Computed values

## Ge in Si(001) at −1% strain under Cl at Δμ = −0.03 eV
DFT (r2SCAN) results
surface free energy γ$_s$: 0.405 J m-2
chemical-potential margin to the nearest phase boundary: 0.95 eV
energy of the segregated relative to the unsegregated state: -0.0330 eV